{"compound": "RuHfPbSrO6", "space_group": "Pmmm, no. 47", "method": "MACE-MPA-0 (machine-learned potential)", "remark": "doubtful: the cell and its end members may not have kept one structure", "alloy formation enthalpy from the P4/mmm parent compounds Sr2HfRuO6 and Pb2HfRuO6 [meV per atom]": 1.387}
{"compound": "MgLiN", "system": "(101)-oriented film, ≈12 Å thick, Li → Ag substitution at the outermost Li sites", "method": "HSE06 hybrid DFT", "ionisation energy [eV]": 3.66}
{"compound": "zinc blende CuI(110) slab", "system": "film thickness 14.7 Å", "method": "HSE03", "theoretical smallest valence-to-conduction band gap at the same k-point [eV]": 2.653, "experiment": "bulk CuI (γ, zincblende, F-43m): band gap = 3.12 eV (0 K, direct)"}
{"compound": "ordered Si0.5Ge0.5", "space_group": "Pmm2, no. 25", "system": "neutral V_Si center (next to 3 Ge and 1 Si), 32-atom cell, Ge-rich growth conditions", "method": "PET-OMat-S (machine-learned potential)", "formation enthalpy [eV]": 2.88}
{"compound": "orthorhombic HfSrO3", "space_group": "Pnma, no. 62", "system": "Ta_Hf center, 25% Ta doping", "method": "DFT (PBEsol)", "remark": "doubtful", "total spin magnetic moment of the cell [μB]": 0.250, "maximum atom-resolved spin moment [μB]": 0.066}
{"compound": "PtPdSrAs2(110) slab", "space_group": "P4/nmm, no. 129", "system": "film thickness 6.6 Å", "method": "DFT (PBEsol)", "surface energy per unit area [J/m^2]": 0.91}
{"compound": "L10 PtCo(110) slab", "space_group": "P4/mmm, no. 123", "system": "film thickness 7.6 Å", "method": "r2SCAN meta-GGA", "net spin moment [μB per atom]": 1.25}
{"compound": "CdHgZn2S4", "space_group": "Cm", "system": "(010) surface, 5.9 Å film", "method": "PET-MAD-S 1.6 (machine-learned potential)", "surface energy per unit area [J/m^2]": 0.37}